First-principles data

DFT-PBEsol run on Ba₄GeP (P4/mmm), C at the P position, 1 in 4 finished: cell length a = 5.388 Å, lattice parameter c = 7.605 Å, average of the 8 shortest interatomic distances from the doping site = 3.053 Å, ΔV/V (per-atom volumes) = -3.673 %